Calculated properties

clean Mo(110) surface, surface Mo atom (bonded to 10 Mo, and to Mo and Cl of the adsorbate; 0.1 Å above the adsorbate-free surface's top heavy atom; one of 2 alike) beside reacted MoOCl4 (split into ClMoO (on Mo) and 3 × Cl (on Mo)), adsorption density 0.89 nm⁻² by r2SCAN on r2SCAN+rVV10 geometries (remark: other products may be lower) => ground-state q_Bader(Mo) 0.20 e, atoms-in-molecules (AIM) charge on Mo with the core vacancy present and its charge counted -0.26 e